We ran r²SCAN on BaSe2S (P-421m) (-1% uniaxial strain along [100]) (remark: without LO-TO splitting) and found that its highest phonon wavenumber at q = 0 (without LO–TO splitting) is 366 1/cm.
When orthorhombic ordered Zr0.5Ti0.5GeO4 (Immm) (under 2.5 GPa pressure) is calculated with HSE06, the lowest ω_opt(Γ) (< 0 if imaginary) is 75.14 1/cm.
When rhombohedral Mg2HgI4 (magnesium mercury iodide) (R-3m) is calculated with vdW-DF2 (remark: without LO-TO splitting), the highest phonon wavenumber at q = 0 (without LO–TO splitting) is 261 1/cm.
When Cd2Zn5Se7 (R3m) is calculated with Stillinger-Weber (force field), the elastic modulus C44 is 24.15 GPa, the Poisson's ratio (Voigt–Reuss–Hill average) is 0.295, the aggregate compressional wave velocity VP is 4.325 km/s, the polycrystalline transverse sound velocity is 2.331 km/s and the Debye temperature ΘD from the average sound velocity is 268.2 K.
We ran PBEsol on tetragonal Ti3Sn intermetallic (P4/mmm) and found that its near-Fermi-level density of states (DOS, window half-width ≈ 0.2 eV) is 1.458 states/eV per atom, its ⟨vF⟩ is 1.942 10⁵ m/s, its ħω_p (directional average) is 3.285 eV, its intraband plasma energy for polarisation parallel to the basal plane is 3.296 eV, its unscreened plasma frequency along c is 3.265 eV and its direction-averaged ρλ is 11.74 10⁻¹⁶ Ω m².
We ran PBEsol on orthorhombic AgCu2Al intermetallic (Ama2) (remark: without LO-TO splitting) and found that its highest phonon wavenumber at q = 0 (without LO–TO splitting) is 292 1/cm.
We ran vdW-DF3-opt1 on rhombohedral ordered GeS0.75Te0.25 (R3m) and found that its E_form is -0.12 eV/atom.
We ran PBEsol on tetragonal Sr4IrAu intermetallic (P4/mmm) (remark: without LO-TO splitting) and found that its highest phonon wavenumber at q = 0 (without LO–TO splitting) is 152 1/cm.
When tetragonal Nb8Ir intermetallic (I4/mmm) is calculated with SevenNet-l3i5 (machine-learned potential), the elastic modulus C44 is 16.06 GPa, the Poisson's ratio (Voigt–Reuss–Hill average) is 0.442, the aggregate compressional wave velocity VP is 4.902 km/s, the polycrystalline transverse sound velocity is 1.577 km/s and the Debye temperature ΘD from the average sound velocity is 204.1 K.
When TiNb2Fe2Pd (I4mm) is calculated with HSE06, the E_form is 0.10 eV/atom.
When Nb2VCu (Ama2) is calculated with SevenNet-0 (machine-learned potential), the shear modulus (VRH average) is 44.17 GPa, the Hill-averaged Young's modulus is 122.4 GPa, the Poisson's ratio (Voigt–Reuss–Hill average) is 0.385, the aggregate compressional wave velocity VP is 5.456 km/s, the polycrystalline transverse sound velocity is 2.358 km/s and the Debye temperature ΘD from the average sound velocity is 316.8 K.
We ran LDA on hexagonal LiVTe2 (lithium vanadium telluride) (P6_3/mmc) (+2% (0001) biaxial strain, out-of-plane dimension fixed) and found that its strain energy is 7.434 meV/atom and its average in-plane stress (σxx + σyy)/2 (tensile > 0) is 2.840 GPa.
When monoclinic AlF2H (C2/c) is calculated with LDA, the alloy formation enthalpy from the R-3c parent compounds AlH3 and AlF3 is 38.49 meV/atom.
We ran PBE0 on trigonal Al4As3In2P3 (P3m1) (+2% isotropic strain within the (0001) plane) and found that its theoretical band gap is 2.26 eV.
We ran PBEsol on orthorhombic Ca2CdO3 (calcium cadmium oxide) (Immm) (remark: without LO-TO splitting) and found that its highest phonon wavenumber at q = 0 (without LO–TO splitting) is 410 1/cm.
When tetragonal ordered In0.5Al0.5Sb (P-4m2) (+1.6% isotropic strain within the (001) plane) is calculated with LDA, the cell volume per atom is 31.3 Å^3/atom.